DFT results

[PBEsol] MnTi₂SnO₆ (R3), +0.5% equibiaxial strain in (0001): strain normal to the (0001) plane = -0.593 %